Formula; System; Functional; Remark; Result
HfCp(NMe2)3 adsorbed on bare monoclinic ZrO2(-111); coverage 0.75 per nm², intact; ωB97M-V//r2SCAN+rVV10; not checked against measurements; adsorption energy (negative if bound) -3.09 eV
iPrOH adsorbed on Si(100)-(2×1), with one Cl on each dimer atom; coverage 0.85 per nm², intact; ωB97M-V//r2SCAN+rVV10; not checked against measurements; adsorption energy (negative if bound) -0.31 eV
TiI₄ adsorption complex on OH-covered amorphous HfO₂, with 6.7 OH groups/nm²; coverage 0.84 per nm², intact; RPBE-D3//r2SCAN+rVV10; "not checked against measurements; one small patch, and a learned potential made the glass"; adsorption energy (negative if bound) -1.76 eV
SiH2Me2 adsorbed on hydroxylated α-Al2O3(0001), with 15.3 bridging OH per nm²; coverage 0.73 per nm², intact; RPBE-D3//r2SCAN+rVV10; not checked against measurements; adsorption energy (negative if bound) -0.47 eV
Hf(NEtMe)4 adsorbed on bare α-quartz SiO2(0001), closed by siloxane bridges; coverage 0.70 per nm², intact; r2SCAN+rVV10; not checked against measurements; adsorption energy (negative if bound) -0.72 eV
RhCp(CO)2 adsorbed on Rh(111) precovered with 5.7 NH per nm²; 1.57 nm² cell; RPBE//rev-vdW-DF2; the same calculation in rev-vdW-DF2 missed its lab check on clean surfaces; adsorption energy E_ads (negative = bound) -0.48 eV
benzotriazole adsorbed on bare Ru(0001); coverage 0.99 per nm², intact; r2SCAN+rVV10; this method missed its lab check; adsorption energy (negative if bound) -3.13 eV
Ir(EtCp)(chd) adsorbed on Ir(211) precovered with 1.6 (EtCp) per nm²; 1.82 nm² cell, chd: 1,3-cyclohexadiene; RPBE//rev-vdW-DF2; the same calculation in rev-vdW-DF2 missed its lab check on clean surfaces; adsorption energy E_ads (negative = bound) 1.17 eV
Hf(NEtMe)4 adsorbed on hydroxylated hexagonal La2O3(0001), with 10.0 OH per nm²; coverage 0.83 per nm², intact; RPBE-D3//r2SCAN+rVV10; "not checked against measurements; one of several forms of this termination; the surface is metastable, as it has a lower form; a bond of the surface opens"; adsorption energy (negative if bound) -1.78 eV
Ta(NtBu)(NEt2)3 adsorbed on β-Si3N4(0001) with 6.0 OH and 6.0 NH per nm²; coverage 0.67 per nm², intact; rev-vdW-DF2//r2SCAN+rVV10; "not checked against measurements; the surface is metastable, as it has a lower form; at best metastable, as a reacted form is lower in r2SCAN+rVV10"; adsorption energy (negative if bound) -1.07 eV
F adatom on clean RuAl(110); coverage 1.00 per nm²; rev-vdW-DF2; the same calculation in r2SCAN+rVV10 missed its lab check; "adsorption energy (negative if bound) -4.74 eV; ΔE_ads relative to ½ F₂(g) -3.56 eV"
B₂H₆ adsorbed at the bare (101) facet of anatase-phase TiO₂; coverage 0.86 per nm², intact; HSE06-D3//r2SCAN+rVV10; not checked against measurements; adsorption energy (negative if bound) -0.50 eV
Si₂Cl₆* on CoSi₂(111) (Si-terminated) with 2.7 Co per nm² pre-adsorbed; 1.12 nm² cell; optB88-vdW//rev-vdW-DF2; the same calculation in rev-vdW-DF2 missed its lab check on clean surfaces; adsorption energy E_ads (negative = bound) -1.14 eV
SiH₃Br(ads) on TiSi₂(021) (C49 structure, Si termination, a < c < b); -; RPBE//rev-vdW-DF2; "the same calculation in rev-vdW-DF2 missed its lab check; some starts fell apart, so it may be short-lived"; "adsorption energy E_ads (negative = bound) 0.33 eV; reaction energy to form it from the gases SiH₄, HBr and H₂ -0.35 eV"
MoO2Cl2 adsorbed on Mo(110) precovered with 16.9 Si per nm²; 1.12 nm² cell; optB88-vdW//rev-vdW-DF2; "the same calculation in rev-vdW-DF2 missed its lab check on clean surfaces; the surface itself rearranges; the layer rearranges into a higher form than its reference, and a lower one may exist; a ligand has nearly left the adsorbed molecule"; adsorption energy E_ads (negative = bound) -1.94 eV
TiF₄ adsorbed on the clean TiN(100) surface; coverage 0.86 per nm², intact; rev-vdW-DF2; the same calculation in r2SCAN+rVV10 missed its lab check; adsorption energy (negative if bound) -3.03 eV